Calculated properties

| crystal | space group | theory | computed band gap [eV] |
|---|---|---|---|
| ordered In0.25Ga1.75O3 | No. 2 | HSE06 | 3.93 |